Simulation summary

## threefold-coordinated Si with two O and one Si neighbours and an unpaired dangling bond, near the SiO2/Si(110) interface, 1.4 Å into the amorphous SiO2 from interface 1, total charge 0, reaction: Si-F + H2O → Si-OH + HF
RPBE results
remark: one path at one site in one model; the products have a lower arrangement; not checked against measurements
product-state energy referenced to the isolated neutral passivated defect and gaseous H2O: 1.53 eV

## Si dangling bond backed by two Si and one Ge near the interface of the HfO2/SiO2 stack on Si0.75Ge0.25(001) strained to Si, 0.4 Å into the Si0.75Ge0.25 from interface 1, the upper (001) face of Si0.75Ge0.25 against SiO2, total charge 0, reaction: Si-H + H2O → Si-OH + H2
r²SCAN+rVV10 results
remark: one path at one site in one model; the products have a lower arrangement; not checked against measurements
product-state energy referenced to the isolated neutral passivated defect and gaseous H2O: -0.35 eV